First-principles data

orthorhombic tin bromide SnBr2 (Pnma) / HSE06 with spin-orbit coupling / HSE06 lowest direct band gap minus fundamental band gap, both including spin–orbit coupling 0.02 eV
cubic calcium gold antimonide Ca2AuSb (Fm-3m) / HSE06 with spin-orbit coupling / HSE06 lowest direct band gap minus fundamental band gap, both including spin–orbit coupling 0.00 eV
sphalerite (ZnS) / HSE06 with spin-orbit coupling / HSE06 lowest direct band gap minus fundamental band gap, both including spin–orbit coupling 0.00 eV